Calculated properties

compound	system	functional	remark	minimum H ion energy to give the threshold recoil (for any lasting damage) [eV]	minimum He ion energy to give the threshold recoil (for any lasting damage) [eV]	minimum B ion energy to give the threshold recoil (for any lasting damage) [eV]	minimum F ion energy to give the threshold recoil (for any lasting damage) [eV]	minimum Ar ion energy to give the threshold recoil (for any lasting damage) [eV]	minimum As ion energy to give the threshold recoil (for any lasting damage) [eV]
BN	recoiling B atom, hexagonal BN structure, bonded to 3 N, 192-atom cell at 0 K, at r2SCAN+rVV10's lattice, kicked along [0.82 0.18 -1 0.92], 69° from pointing at a bonded neighbour, on a line that passes 0.7 Å from the B atom 4.3 Å ahead	r2SCAN molecular dynamics	not checked against measurements; from the kinematics of one head-on collision with a free atom	110	43.4	34.2	37.0	51.0	77.6
WSe2 (tungsten diselenide)	Se primary knock-on atom (PKA), 2H polytype, bonded to 3 W, 150-atom cell at 0 K, at r2SCAN+rVV10's lattice, kicked along [0.7 0.3 -1 0.48], 31° from pointing at a bonded neighbour, on a line that passes 0.9 Å from the Se atom 4.6 Å ahead	r2SCAN molecular dynamics	not checked against measurements; from the kinematics of one head-on collision with a free atom	1300	351	152	103	72.3	64.5
MoS2 (molybdenum disulfide)	Mo primary knock-on atom (PKA), 2H polytype, bonded to 6 S, 150-atom cell at 0 K, at r2SCAN+rVV10's lattice, kicked about 3° off the line of one of its bonds, away from that neighbour, 42° from pointing at a bonded neighbour, 47° from the c axis, on a line that passes 1.3 Å from the S atom 3.8 Å ahead	r2SCAN molecular dynamics	not checked against measurements; from the kinematics of one head-on collision with a free atom	632	169	71.4	47.1	31.3	26.4
Si2N2O (disilicon dinitride oxide)	N primary knock-on atom (PKA), sinoite structure, axes c < b < a, bonded to 3 Si, 200-atom cell at 0 K, kicked along [-0.17 1 -0.64], 54° from pointing at a bonded neighbour, on a line that passes 1.4 Å from the Si atom 1.0 Å ahead	r2SCAN molecular dynamics	this method missed its lab check in oxides; from the kinematics of one head-on collision with a free atom	65.5	23.7	16.7	16.8	21.3	30.9